First-principles data

With transition-state theory on rev-vdW-DF2//r2SCAN+rVV10, we obtain for the reaction OH* + pyrrole → NC4H4* + H2O on methylated a-SiO2 (SiOCH model) with 2.8 Si-CH3 and 1.4 OH per nm² (1.45 nm² periodic slab, gas held at 10 Pa) (remark: not checked against measurements; one patch of a glass that a learned potential made; the slab may have a lower form) an Ea for desorption of the gaseous product (Arrhenius, 250 °C) of 0.22 eV and a decadic logarithm of the rate constant for release of the gaseous product from the surface in s⁻¹ at 250 °C of 12.5.